Computed values

With r2SCAN, we obtain for BeMg2Zn2Te5 [R3m] (+2.4% uniaxial strain along [1-100]) a mean electronic relative permittivity of 6.410 and a long-wavelength refractive index (mean over directions) of 2.532.